Simulation summary

With DFT-r2SCAN, we obtain for AuIr2Zn3 (P2/m, #10) a B_0 of 198 GPa.

With DFT-HSE06, we obtain for CdHg2SeTe2 (I-4m2, #119) a computed largest eigenvalue gap in the neighborhood of the Fermi level of 0.349 eV and a computed highest occupied to lowest unoccupied eigenvalue gap of 0.349 eV.